Computed values

Calculations on the (10-12) surface of AlB2-type ZrB2 (P6/mmm) with r²SCAN yield an electron work function of 3.85 eV. As measured, ZrB2 (P6/mmm) has a work function of 3.67 eV (extrapolated to 0 K; increases linearly with temperature, thermionic emission).

Calculations on the (023) face of orthorhombic AlTi₂O₅ (Cmcm) with r²SCAN yield an electron work function of 3.58 eV.

With r²SCAN, we obtain for the (112) face of monoclinic Ni₃Pd₄ (C2/m) an electron work function of 4.79 eV.

With r²SCAN, we obtain for the (111) face of orthorhombic Sc₆Ni₂Cd (Immm) (treated as non-magnetic) an electron work function of 3.63 eV.

With r²SCAN, we obtain for the (301) face of tetragonal Fe₈Si (I4/mmm) an electron work function of 4.78 eV.

With r²SCAN+rVV10, we obtain for the (110) face of tetragonal MnSn₄ (I4/mmm) an electron work function of 3.98 eV.

Calculations on the (021) face of monoclinic Sc₂Rh₃Ge₅ (C2/c) with r²SCAN yield an electron work function of 3.76 eV.

With r²SCAN+D4, we obtain for the (001) face of tetragonal Ta₃Te₂ (I4/mmm) an electron work function of 3.71 eV.

With r²SCAN, we obtain for the (101) face of tetragonal SrPd₂Zn₂ (I4/mmm) an electron work function of 2.92 eV.

With r²SCAN, we obtain for the (113) face of tetragonal ordered TaGa₁.₅Al₁.₅ (P4̄m2) an electron work function of 4.31 eV.

With r²SCAN, we obtain for the (210) surface of MgAgSb (F-43m) an electron work function of 4.18 eV.

With r²SCAN, we obtain for the (331) surface of Ru2FeSi (Fm-3m) an electron work function of 4.55 eV.

With r²SCAN, we obtain for the (041) face of orthorhombic Mg₂Pd₅Sn (Pbam) an electron work function of 4.47 eV.

Calculations on the (0001) face of hexagonal NaBC (P6₃/mmc) with r²SCAN yield an electron work function of 2.98 eV.

Calculations on the (111) face of orthorhombic CaAu (Cmcm) with r²SCAN+rVV10 yield an electron work function of 3.14 eV.

With r²SCAN, we obtain for the (112̄0) face of hexagonal LaMn₂Ni₃ (P6/mmm) an electron work function of 3.72 eV.

With r²SCAN, we obtain for the (001) surface of Pt5B2 (C2/m) an electron work function of 5.44 eV.

Calculations on the (310) face of monoclinic Co₇Al₃ (C2/m) with r²SCAN yield an electron work function of 4.70 eV.

With r²SCAN, we obtain for the (303̄1) face of hexagonal Pm₃Er (P6₃/mmc) an electron work function of 3.05 eV.

With r²SCAN, we obtain for the (001) face of monoclinic Y₄Ni₂GaGe₄ (C2/m) (treated as non-magnetic) an electron work function of 2.76 eV.

With r²SCAN, we obtain for the (101̄1) face of hexagonal RhB (P6₃/mmc) an electron work function of 5.24 eV.

With r²SCAN, we obtain for the (100) face of tetragonal Pr₄SnTe₃ (I4/mmm) an electron work function of 3.08 eV.

Calculations on the (110) face of tetragonal Ba₃LaTl₄ (P4/mmm) with r²SCAN yield an electron work function of 2.90 eV.

With r²SCAN+rVV10, we obtain for the (103) face of orthorhombic In₃SbTe₂ (Immm) an electron work function of 4.33 eV.